Simulation summary

## VTaO5 in Pnma, #62, Br dopant on an O site (Br_{O}) (site 1 of 4), 1 in 20
r²SCAN+D3(BJ) results
energy of substitution: 3.11 eV

## Zn4Pd5Ta (110) surface in P4/mmm, #123, 6.0 Å film
DFT-PBEsol results
E_vac − E_F: 4.54 eV

## Al2O3 in Pbcn, P substituting for Al, 1 in 16
hybrid DFT (HSE06) results
computed widest gap in the density of states around E_F: 5.085 eV
computed energy separation between the highest filled and lowest empty states: 5.085 eV
experimental value: undoped Al2O3 (phase not stated): band gap 8.7 eV (approximate value)

## Al4Ga2N3P3 in P3m1, #156, In dopant on a Ga site (In_{Ga}) (4-fold site), 1 in 8
DFT (r2SCAN) results
energy of substitution: 1.26 eV

## Lu4S3O4 in Amm2, #38
DFT-PBEsol results
average volume per atom: 15.6 Å³/atom

## CdBeSe2 in P-4m2, #115, neutral vacancy on the Cd sublattice (V_{Cd}), 32-atom cell
DFT (r2SCAN) results
net spin magnetic moment per cell: 2 Bohr magnetons
max. atomic spin moment m_s: 0.246 Bohr magnetons

## LaY3Ga4 in P4/mmm, Pb substituting for Ga, 1 in 16
MACE-MPA-0 (machine-learned potential) results
energy of substitution: 0.50 eV

## Ag3Cu in P4/nmm, (100) surface, 7.1 Å film
EAM (force field) results
surface formation energy: 1.08 J/m^2

## PdBaGe2 in R-3m, #166, neutral vacancy on the Ge sublattice (V_{Ge}), 52-atom cell
r²SCAN+SOC results
electronic density of states near the Fermi level (within about 0.4 eV): 0.339 states/eV per atom

## AlNiCo2 in I-4m2, #119
DFT (r2SCAN) results
total magnetic moment per atom: 0.80 μ_B/atom

## Sn4Cu (100) surface in P4/nbm, #125, 12.6 Å film
hybrid DFT (HSE06) results
computed E_gap: 0.00 eV

## Fr4K2I5Cl in P-3m1
PET-MAD-S 1.6 (machine-learned potential) results
B_0: 10 GPa

## Al2IrSc in Cmcm, #63
DFT (LDA) results
computed E_gap: 0.00 eV

## Sn5Ge3Si4 in Pm
DFT (r2SCAN) results
a: 7.341 angstrom
unit cell dimension b: 4.197 angstrom
lattice parameter c: 10.31 angstrom

## In4TlI5 in Immm, #71
hybrid DFT (HSE06) results
computed widest gap in the density of states around E_F: 1.855 eV
computed energy separation between the highest filled and lowest empty states: 1.855 eV

## Mg4LaZn in Pmma, neutral Mg vacancy (next to 2 La, 8 Mg and 2 Zn), 24-atom cell
optB86b-vdW results
electronic density of states near the Fermi level (within about 0.4 eV): 0.657 states/eV per atom

## GaNi2Hf2, (101) slab, about 12 Å thick (on the ordered crystal's own axes), with Fe for the outermost Ni
DFT (r2SCAN) results
total magnetic moment per atom: 0.13 μ_B/atom

## TlAgNa2F6 in R3, #146, neutral Tl-on-Na antisite defect (Tl_{Na}) (site 2 of 2), 30-atom cell, from the pure elements
MACE-MPA-0 (machine-learned potential) results
ΔE_f: 1.98 eV

## AuLaSb in P63/mmc, #194, Bi dopant on a Sb site (Bi_{Sb}), 1 in 12
hybrid DFT (HSE06) results
energy of substitution: 0.48 eV

## NbW3S5Se3 in P3m1, neutral Nb-on-W antisite (site 3 of 3), 36-atom cell, from the pure elements
HSE06+D3(BJ) results
remark: doubtful: it includes the strain energy of another functional's geometry
ΔE_f: -0.96 eV

## Al3IrMg2 in R-3m, #166, Au dopant on an Ir site (Au_{Ir}), 1 in 8
HISS results
electronic density of states near the Fermi level (within about 0.4 eV): 0.286 states/eV per atom

## Nb5Pt4Cu in P4/mmm, neutral Nb vacancy (site 3 of 3), 40-atom cell
DFT-PBEsol results
remark: doubtful
electronic density of states near the Fermi level (within about 0.4 eV): 0.753 states/eV per atom

## wolframite-type indium niobate, Li dopant on an In site (Li_{In}), 1 in 8
AM05 results
remark: doubtful: it includes the strain energy of another functional's geometry
energy of substitution: 3.69 eV

## Cd3SSe2 (010) surface in Cc, #9, 19.1 Å film
hybrid DFT (HSE06) results
computed E_gap: 1.94 eV